r2SCAN+rVV10 shifted to the HSE06 gap run on Rb2K3AgBr6 (C2/m) finished: refractive index at 589 nm (along b) = 1.70, refractive index at 589 nm (at 50° from a) = 1.70, refractive index at 589 nm (at 30° from c) = 1.71
r2SCAN+U shifted to the HSE06 gap run on AgMnO4Pd (Imma) finished: refractive index at 589 nm (along a) = 3.73, refractive index at 589 nm (along b) = 3.63, refractive index at 589 nm (along c) = 3.37
r2SCAN shifted to the HSE06 gap run on AgVAsO6 (C2/c) finished: refractive index at 589 nm (along b) = 3.56, refractive index at 589 nm (at 39° from a) = 3.52, refractive index at 589 nm (at 41° from c) = 7.48
r2SCAN+rVV10 shifted to the HSE06 gap run on C12H13CsO9 (P-1) finished: refractive index at 589 nm (at 8° from b) = 1.64, refractive index at 589 nm (at 18° from a) = 1.67, refractive index at 589 nm (at 32° from c) = 1.69